Computed values

formula & case & method & remark & result \\
\hline
AlMe3 adsorbed on amorphous HfO2 with 6.7 F per nm² & molecular adsorbate, areal density 0.84 nm⁻² & r2SCAN+rVV10 & one small patch, and a learned potential made the glass; the surface is metastable, as it has a lower form & distortion energy of the surface on adsorption 0.49 eV; adsorbate strain energy (distortion/interaction analysis) 0.75 eV; interaction term of the adsorption energy, with adsorbate and surface in their deformed geometries -2.98 eV; nonlocal dispersion contribution to the adsorption energy -0.50 eV \\
HF adsorbed on Si(100)-(2×1), with one Br on each dimer atom & coverage 0.85 per nm², intact & r2SCAN+rVV10 & - & distortion energy of the surface on adsorption 0.06 eV; adsorbate strain energy (distortion/interaction analysis) 0.02 eV; interaction term of the adsorption energy, with adsorbate and surface in their deformed geometries -0.33 eV; nonlocal dispersion contribution to the adsorption energy -0.13 eV; ΔZPVE upon adsorption 0.05 eV; highest harmonic vibrational frequency of the adsorbate 3571 cm-1 \\
NH2 adsorbed on amorphous SiO2 with 4.1 OH per nm² & coverage 0.69 per nm², intact & r2SCAN+rVV10 & one small patch, and a learned potential made the glass; the surface is metastable, as it has a lower form & distortion energy of the surface on adsorption 0.09 eV; adsorbate strain energy (distortion/interaction analysis) 0.01 eV; interaction term of the adsorption energy, with adsorbate and surface in their deformed geometries -0.84 eV; nonlocal dispersion contribution to the adsorption energy -0.11 eV; ΔZPVE upon adsorption 0.10 eV; highest harmonic vibrational frequency of the adsorbate 3496 cm-1 \\
SnBr$_{4}$ adsorbate on a hydroxylated α-Al$_{2}$O$_{3}$(0001) surface with a bridging OH coverage of 15.3 per nm² & molecular adsorbate, areal density 0.73 nm⁻² & r2SCAN+rVV10 & a bond of the surface opens & distortion energy of the surface on adsorption 1.24 eV; adsorbate strain energy (distortion/interaction analysis) 2.14 eV; interaction term of the adsorption energy, with adsorbate and surface in their deformed geometries -4.26 eV; nonlocal dispersion contribution to the adsorption energy -0.56 eV; ΔZPVE upon adsorption 0.02 eV; highest harmonic vibrational frequency of the adsorbate 246 cm-1 \\